Computed values

GaAs, Gd substitutional on Ga, charge-neutral / r2SCAN meta-GGA / d(Gd–As) for the 4 closest As atoms 2.73 Å / force constant k of the Gd–As stretch (4 nearest As atoms) 7.4 eV/Å²